## CuAl [C2/m], Al vacancy, the 4i Al site whose nearest neighbor is Cu at 2.50 Å, cell with β = 125°
LAK + defect scattering theory results
remark: not checked against measurements
residual resistivity in the dilute limit (averaged over directions): 9.57 μΩ cm per at.%

## TiSi₂ [Fddd, No. 70], Re atom occupying a Ti lattice site (Re_Ti), a shortest, b intermediate, c longest
PBEsol + defect scattering theory results
remark: not checked against measurements
residual resistivity in the dilute limit (averaged over directions): 11.8 μΩ cm per at.%